First-principles data

| formula | symmetry | case | functional | remark | formation energy [eV per atom] |
|---|---|---|---|---|---|
| Nb4AsP3 | Cc | Cc order with 38% unlike pairs | r2SCAN meta-GGA | doubtful: it includes the strain energy of another functional's geometry | -1.03 |